Simulation summary

HSE06 on r²SCAN+rVV10 geometries predicts that a vacuum-separated ZrO<sub>2</sub> (001) slab containing 6 cation planes and constructed from the non-centrosymmetric orthorhombic structure (space group Pca2_1) (2 NH<sub>3</sub> added per 27 Å² cell on each of the two surfaces, polar c axis, (+) and (−) faces those of the as-cut slab) (remark: not checked against measurements; the lowest empty level may be a vacuum state; the film left that phase as it relaxed, and what it became depends on the search; sensitive to the arrangement of H; the k-mesh can miss a band edge) has an E<sub>vac</sub> − E<sub>CBM</sub> at the negative polar face of 0.58 eV and a calculated bandgap energy (counting any surface states) of 4.45 eV.